HSE06 with spin–orbit coupling gives La4N2Te2Se [C2/m] an undoped Seebeck coefficient at 600 K in the density-of-states scattering model of 550 μV/K and an undoped Seebeck coefficient at 900 K in the density-of-states scattering model of 194 μV/K.